Calculated properties

Cu_Ni⁰ in NiAg₂Cu₄ (#107) (supercell size: 35 atoms, reference: pure elements) was studied in PET-OMat-S (machine-learned potential), where its ΔE_f equals -0.08 eV. Within PBEsol, Ir_Hf⁰ in ScHfIrRh (#216) (periodic cell with 32 atoms) is found to have an average DOS within approximately ±0.4 eV of the Fermi level of 0.585 states/eV per atom. Within PBEsol, Zn_As⁰ (next to 1 Hf, 2 La and 3 Zn) in LaZnHfAs₃ (#11) (supercell size: 24 atoms, reference: pure elements) is found to have a ΔE_f of 2.01 eV. Within r2SCAN+SOC, BaZn₂Ga₆ (#123) (remark: doubtful) is found to have an average DOS within approximately ±0.4 eV of the Fermi level of 0.328 states/eV per atom. A (010) slab of Y₆P₅As (#12) (t_film = 11.9 Å) was studied in HSE06, where its average DOS within approximately ±0.2 eV of the Fermi level equals 0.051 states/eV per atom. Within r2SCAN, BaSrPbS₄ (#11) is found to have a hole effective mass (harmonic mean over directions) of 0.601 m₀ and a median optical transition energy of 5.763 eV. Within HSE06, a freestanding sheet of ordered PtSe₁.₅Te₀.₅ (#12) (3-layer stack) is found to have a calculated direct band gap of 0.393 eV. Within r2SCAN, V_Ga⁰ (11-fold site) in Rh₃Ga₄ (#166) (supercell of 28 atoms, under rhodium-rich conditions) is found to have a ΔE_f of 1.05 eV.